First-principles data

Within harmonic transition-state theory on r²SCAN+rVV10//rev-vdW-DF2, the reaction Ru(CH2CHCHCH2)(PhEt)* → Ru(CH2CHCHCH)(PhEt)* + H* on Ru(0001) precovered with 7.5 O per nm² (1.59 nm² cell, PhEt: ethylbenzene) (remark: the same calculation in rev-vdW-DF2 missed its lab check on clean surfaces' barriers; an adsorbate's ring lies on the surface, and has nearly left its metal; an adsorbed state may be short-lived; the barrier may be far too high, as the path may not begin at the reactant's lowest pose; may be too fast, as any rise to the separated fragments isn't counted) is found to have a log10(k1/s⁻¹), forward step, T = 200 °C of 5.1, a log10(k1/s⁻¹), forward step, T = 300 °C of 6.5 and a log10(k1/s⁻¹), forward step, T = 400 °C of 7.4. Within harmonic transition-state theory on optB88-vdW//rev-vdW-DF2, the reaction cyclo[CH2CH2CHCHCH]* → CpH* + H* on Mo/Si-terminated tetragonal MoSi2(110) (remark: the same calculation in rev-vdW-DF2 missed its lab check on barriers) is found to have a log10(k1/s⁻¹), forward step, T = 200 °C of 8.4, a log10(k1/s⁻¹), forward step, T = 300 °C of 9.1, a log10(k1/s⁻¹), forward step, T = 400 °C of 9.6 and a log₁₀(k_−1/s⁻¹), reverse step, per site with θ = 1 for each reacting adsorbate, T = 300 °C of 7.4. the reaction Mo(PhEt)2* → Mo(PhEt)* + PhEt* on Mo(110) precovered with 1.1 PhEt per nm² (1.75 nm² cell, PhEt: ethylbenzene) was studied in harmonic transition-state theory on r²SCAN+rVV10//rev-vdW-DF2 (remark: the same calculation in rev-vdW-DF2 missed its lab check on clean surfaces' barriers; only an estimate, as no saddle converged; may be too fast, as any rise to the separated fragments isn't counted), where its log10(k1/s⁻¹), forward step, T = 200 °C equals 3.1, its log10(k1/s⁻¹), forward step, T = 300 °C equals 4.6 and its log10(k1/s⁻¹), forward step, T = 400 °C equals 5.7. the loss of one H atom from adsorbed HCOOH to the Ir(211) surface, leaving HCOO* and H*, at a CH2CHCH2 precoverage of 1.8 per nm² (slab area 1.09 × 10⁻¹⁴ cm² per cell) was studied in harmonic transition-state theory on rev-vdW-DF2 (remark: this method missed its lab check on clean surfaces' barriers; the barrier may be too low, as DFT didn't follow the whole path), where its log10(k1/s⁻¹), forward step, T = 200 °C equals 12.0, its log10(k1/s⁻¹), forward step, T = 300 °C equals 12.3, its log10(k1/s⁻¹), forward step, T = 400 °C equals 12.5 and its log₁₀(k_−1/s⁻¹), reverse step, per site with θ = 1 for each reacting adsorbate, T = 300 °C equals 1.5. Within harmonic transition-state theory on r²SCAN+rVV10//rev-vdW-DF2, the surface step C2H5* + O* → C2H4* + OH* on the (100) face of rhodium (remark: the same calculation in rev-vdW-DF2 missed its lab check on barriers; a lower path, on which other bonds change too, may exist) is found to have a log10 of the forward rate constant in s⁻¹ at 200 °C, per site at unit coverages of 5.2, a log10 of the forward rate constant in s⁻¹ at 300 °C, per site at unit coverages of 6.4, a log10 of the forward rate constant in s⁻¹ at 400 °C, per site at unit coverages of 7.3 and a log₁₀(k_−1/s⁻¹), reverse step, per site with θ = 1 for each reacting adsorbate, T = 300 °C of 3.2. the reaction cyclo[CCCHCHCH]* → CCHCHCHC* on Al/Cu-terminated θ-CuAl2(101) was studied in harmonic transition-state theory on r²SCAN+rVV10//rev-vdW-DF2 (remark: the same calculation in rev-vdW-DF2 missed its lab check on barriers), where its log10(k1/s⁻¹), forward step, T = 200 °C equals -2.5, its log10(k1/s⁻¹), forward step, T = 300 °C equals 0.4, its log10(k1/s⁻¹), forward step, T = 400 °C equals 2.4 and its log10(k_rev/s⁻¹) at 300 °C equals 6.7. Within harmonic transition-state theory on optB88-vdW//rev-vdW-DF2, the reaction Si2H6* → 2 SiH3* on Si-terminated CoSi2(111) precovered with 3.4 (EtCp) per nm² (slab area 1.49 × 10⁻¹⁴ cm² per cell) (remark: the same calculation in rev-vdW-DF2 missed its lab check on clean surfaces' barriers; the layer has a lower arrangement that the search missed; DFT didn't follow the whole path) is found to have a log10(k1/s⁻¹), forward step, T = 200 °C of -13.3, a log10(k1/s⁻¹), forward step, T = 300 °C of -9.2, a log10(k1/s⁻¹), forward step, T = 400 °C of -6.3 and a base-10 logarithm of the reaction probability per incident gas molecule at 300 °C, if not blocked by the layer of -20.1. the reaction AlH2(N(CH3)3)* → AlH2* + N(CH3)3* on Al-terminated D023-ZrAl3(110) was studied in harmonic transition-state theory on r²SCAN+rVV10//rev-vdW-DF2 (remark: the same calculation in rev-vdW-DF2 missed its lab check on barriers), where its log10(k1/s⁻¹), forward step, T = 200 °C equals 5.3, its log10(k1/s⁻¹), forward step, T = 300 °C equals 6.7, its log10(k1/s⁻¹), forward step, T = 400 °C equals 7.7 and its log₁₀(k_−1/s⁻¹), reverse step, per site with θ = 1 for each reacting adsorbate, T = 300 °C equals 7.0. Within harmonic transition-state theory on rev-vdW-DF2, the cleavage of SiH3N(C(CH3)(NCH(CH3)2))(CH(CH3)2)* into N,N'-diisopropylacetamidinate (iPr-amd*) and SiH3* on Ni/Si-terminated NiSi(010) in the b < a < c setting (iPr-amd: N,N'-diisopropylacetamidinate) (remark: this method missed its lab check on barriers; a lower, chelated state may have been missed; the surface itself rearranges; the barrier may be too low, as DFT didn't follow the whole path) is found to have a log10(k1/s⁻¹), forward step, T = 200 °C of 4.6, a log10(k1/s⁻¹), forward step, T = 300 °C of 6.3 and a log10(k1/s⁻¹), forward step, T = 400 °C of 7.5. Within harmonic transition-state theory on RPBE//rev-vdW-DF2, the reaction RuCl2(CO)3* → RuCl(CO)3* + Cl* on Al/Ru-terminated RuAl(110) (remark: the barrier may be too low, as DFT didn't follow the whole path; it probably has a faster way to split) is found to have a log10(k1/s⁻¹), forward step, T = 200 °C of 10.8, a log10(k1/s⁻¹), forward step, T = 300 °C of 11.0, a log10(k1/s⁻¹), forward step, T = 400 °C of 11.1, a log₁₀(k_−1/s⁻¹), reverse step, per site with θ = 1 for each reacting adsorbate, T = 300 °C of 7.3 and a log₁₀ of the surface reaction probability per collision from the gas phase at 300 °C of 0.0. Within harmonic transition-state theory on optB88-vdW//rev-vdW-DF2, the reaction Ni(tmeda)Cl2* + Al* → Ni(tmeda)Cl* + AlCl* on Al-terminated Ni2Al3(10-11) (tmeda: tetramethylethylenediamine) (remark: the same calculation in rev-vdW-DF2 missed its lab check on barriers; the barrier may be too low, as DFT didn't follow the whole path) is found to have a log10 of the forward rate constant in s⁻¹ at 200 °C, per site at unit coverages of 7.3, a log10 of the forward rate constant in s⁻¹ at 300 °C, per site at unit coverages of 8.3, a log10 of the forward rate constant in s⁻¹ at 400 °C, per site at unit coverages of 8.9 and a log₁₀(k_−1/s⁻¹), reverse step, per site with θ = 1 for each reacting adsorbate, T = 300 °C of 5.4. the reaction Ti(N(CH3)2)3(Cp)* → Ti(cyclo[CCHCHCHCH])(N(CH3)2)3* + H* on Si-terminated C54-TiSi2(111) precovered with 2.8 (Cp) per nm² (slab area 1.82 × 10⁻¹⁴ cm² per cell) was studied in harmonic transition-state theory on r²SCAN+rVV10//rev-vdW-DF2 (remark: the same calculation in rev-vdW-DF2 missed its lab check on clean surfaces' barriers; may be too fast, as any rise to the separated fragments isn't counted), where its log10(k1/s⁻¹), forward step, T = 200 °C equals -7.9, its log10(k1/s⁻¹), forward step, T = 300 °C equals -4.7, its log10(k1/s⁻¹), forward step, T = 400 °C equals -2.5 and its base-10 logarithm of the reaction probability per incident gas molecule at 300 °C, if not blocked by the layer equals -16.6. NHN(ads) → N2(ads) + H(ads) on the Pt(111) surface was studied in harmonic transition-state theory on rev-vdW-DF2 (remark: this method missed its lab check on barriers; the saddle is mainly another motion than the bond's breaking), where its log10(k1/s⁻¹), forward step, T = 200 °C equals 6.1, its log10(k1/s⁻¹), forward step, T = 300 °C equals 7.5, its log10(k1/s⁻¹), forward step, T = 400 °C equals 8.4 and its log₁₀(k_−1/s⁻¹), reverse step, per site with θ = 1 for each reacting adsorbate, T = 300 °C equals -3.7. the reaction Al(N(CH3)2)(iPr-amd)* → Al(N(CH3)2)* + iPr-amd* on Al-terminated NiAl(100) (iPr-amd: N,N'-diisopropylacetamidinate) was studied in harmonic transition-state theory on r²SCAN+rVV10//rev-vdW-DF2 (remark: the same calculation in rev-vdW-DF2 missed its lab check on barriers), where its log10(k1/s⁻¹), forward step, T = 200 °C equals 6.4, its log10(k1/s⁻¹), forward step, T = 300 °C equals 7.6, its log10(k1/s⁻¹), forward step, T = 400 °C equals 8.5 and its log₁₀(k_−1/s⁻¹), reverse step, per site with θ = 1 for each reacting adsorbate, T = 300 °C equals 2.1. Within harmonic transition-state theory on rev-vdW-DF2, the reaction Hf(N(CH3)2)(NH2)(Cp)* + H* → Hf(NH2)(Cp)* + HN(CH3)2* on Hf/N-terminated HfN(100) (remark: this method missed its lab check on barriers; the saddle is only one stage's, and another may be higher; DFT didn't follow the whole path) is found to have a log10 of the forward rate constant in s⁻¹ at 200 °C, per site at unit coverages of -8.1, a log10 of the forward rate constant in s⁻¹ at 300 °C, per site at unit coverages of -4.3, a log10 of the forward rate constant in s⁻¹ at 400 °C, per site at unit coverages of -1.7 and a log₁₀(k_−1/s⁻¹), reverse step, per site with θ = 1 for each reacting adsorbate, T = 300 °C of 4.3. Within harmonic transition-state theory on optB88-vdW//rev-vdW-DF2, the surface step WO2(C2H5)Cl* + H* → WO2Cl* + C2H6* on the (110) face of tungsten (remark: the same calculation in rev-vdW-DF2 missed its lab check on barriers) is found to have a log10 of the forward rate constant in s⁻¹ at 200 °C, per site at unit coverages of -3.5, a log10 of the forward rate constant in s⁻¹ at 300 °C, per site at unit coverages of -0.6, a log10 of the forward rate constant in s⁻¹ at 400 °C, per site at unit coverages of 1.5 and a log₁₀(k_−1/s⁻¹), reverse step, per site with θ = 1 for each reacting adsorbate, T = 300 °C of 0.6. CH3CH(CH3)OH(ads) → CH3CH(CH3)O(ads) + H(ads) on Ti5Si3(0001) with mixed Si/Ti termination was studied in harmonic transition-state theory on rev-vdW-DF2 (remark: this method missed its lab check on barriers; the program warned about an electronic state; the saddle is mainly another motion than the bond's breaking), where its log10(k1/s⁻¹), forward step, T = 200 °C equals 11.8, its log10(k1/s⁻¹), forward step, T = 300 °C equals 11.7, its log10(k1/s⁻¹), forward step, T = 400 °C equals 11.7, its log₁₀(k_−1/s⁻¹), reverse step, per site with θ = 1 for each reacting adsorbate, T = 300 °C equals -14.5 and its log₁₀ of the surface reaction probability per collision from the gas phase at 300 °C equals 0.0. Within harmonic transition-state theory on r²SCAN+rVV10//rev-vdW-DF2, the elementary step SiF4* → SiF3* + F* on RuSi(110) (CsCl structure, Ru/Si termination) precovered with 3.1 Cl nm⁻² (slab area 0.97 × 10⁻¹⁴ cm² per cell) (remark: the same calculation in rev-vdW-DF2 missed its lab check on clean surfaces' barriers; DFT didn't follow the whole path) is found to have a log10(k1/s⁻¹), forward step, T = 200 °C of 3.4, a log10(k1/s⁻¹), forward step, T = 300 °C of 4.9, a log10(k1/s⁻¹), forward step, T = 400 °C of 6.0, a log₁₀(k_−1/s⁻¹), reverse step, per site with θ = 1 for each reacting adsorbate, T = 300 °C of 2.3 and a base-10 logarithm of the reaction probability per incident gas molecule at 300 °C, if not blocked by the layer of -7.4. Within harmonic transition-state theory on optB88-vdW//rev-vdW-DF2, Hf(CH3O)(CH3)* → Hf(CH3)* + CH3O* on HfSi(210) (Si-term., b < c < a) (remark: the same calculation in rev-vdW-DF2 missed its lab check on barriers) is found to have a log10(k1/s⁻¹), forward step, T = 200 °C of -3.1, a log10(k1/s⁻¹), forward step, T = 300 °C of -0.3, a log10(k1/s⁻¹), forward step, T = 400 °C of 1.7 and a log₁₀(k_−1/s⁻¹), reverse step, per site with θ = 1 for each reacting adsorbate, T = 300 °C of 8.0. adsorbed Al(CH3)Cl2 splitting into adsorbed AlCl2 and CH3 on the η2-CuAl(001) slab (Al/Cu-terminated, axes b < c < a) was studied in harmonic transition-state theory on r²SCAN+rVV10//rev-vdW-DF2 (remark: the same calculation in rev-vdW-DF2 missed its lab check on barriers), where its log10(k1/s⁻¹), forward step, T = 200 °C equals 5.0, its log10(k1/s⁻¹), forward step, T = 300 °C equals 6.3, its log10(k1/s⁻¹), forward step, T = 400 °C equals 7.3, its log₁₀(k_−1/s⁻¹), reverse step, per site with θ = 1 for each reacting adsorbate, T = 300 °C equals 9.7 and its log₁₀ of the surface reaction probability per collision from the gas phase at 300 °C equals 0.0. Within harmonic transition-state theory on rev-vdW-DF2, the reaction AlI3* → AlI2* + I* on Al/Rh-terminated RhAl(110) precovered with 4.9 I per nm² (1.01 nm² cell) (remark: this method missed its lab check on clean surfaces' barriers; an adsorbed state may be short-lived; the barrier may be too high, as the path starts above the reactants' lowest state; no saddle, and the path may rise further; may be too fast, as any rise to the separated fragments isn't counted) is found to have a log10(k1/s⁻¹), forward step, T = 200 °C of 8.5, a log10(k1/s⁻¹), forward step, T = 300 °C of 9.2 and a log10(k1/s⁻¹), forward step, T = 400 °C of 9.7. Within harmonic transition-state theory on RPBE//rev-vdW-DF2, the reaction SiH3CH3* → SiH2CH3* + H* on Si-terminated PtSi(011) (axes b < a < c) precovered with 3.8 CH3 per nm² (1.58 nm² cell) (remark: the reactant is unbound in this method, so this means little) is found to have a log10(k1/s⁻¹), forward step, T = 200 °C of 3.9, a log10(k1/s⁻¹), forward step, T = 300 °C of 5.2 and a log10(k1/s⁻¹), forward step, T = 400 °C of 6.2.